First-principles data

We ran harmonic transition-state theory on rev-vdW-DF2 on the H-transfer step from adsorbed BH$_{3}$ to the Mo(111) surface, BH$_{3}$* → BH$_{2}$* + H* (remark: this method missed its lab check on barriers) and found that its lg(k$_{fwd}$/s⁻¹) at 200 °C is 10.8, its lg(k$_{fwd}$/s⁻¹) at 300 °C is 11.2, its lg(k$_{fwd}$/s⁻¹) at 400 °C is 11.5, its log10 of the reverse rate constant in s⁻¹ at 300 °C, per site at unit coverages is 8.3 and its log10 of the reaction probability per gas-surface collision at 300 °C is 0.0.
When one He atom on free-standing graphene with a Stone-Wales defect is calculated with r²SCAN+rVV10, the vibrational zero-point correction to the saddle-point energy for permeation, measured from the free gas is 0.183 eV.
We ran transition-state theory on rev-vdW-DF2//r²SCAN+rVV10 on the reaction aniline → aniline* (which only swaps a proton with the surface) on amorphous HfO$_{2}$ film surface with an areal OH density of 6.7/nm² (1.19 nm² slab cell, gas phase at 10 Pa) (remark: this method missed its lab check on sticking probabilities; one patch of a glass that a learned potential made; the saddle may be that of another motion; the step only swaps a proton, and leaves the molecule whole; with estimated vibrations) and found that its k$_{B}$ T² d ln k/dT for the reaction from the adsorbed state at 250 °C is 1.10 eV, its log10 of the first-order rate constant for reaction of the adsorbed species, in s⁻¹, at 250 °C is 2.5 and its log₁₀ of the forward reaction rate per surface site (s⁻¹) at 250 °C, back reaction ignored is -1.2.
We ran PBEsol ΔSCF on r²SCAN+rVV10 geometries on a C atom (bonded to H and 2 C; one of 5 alike) of intact adsorbed aniline on bare α-Al$_{2}$O$_{3}$ (0001) substrate (0.73 nm⁻² coverage) (remark: not checked against measurements) and found that its core-level C 1s binding-energy shift (relative to C bonded to H and 2 C in gaseous aniline, 1.39 and 1.39 Å from its heavy neighbours) is 0.99 eV.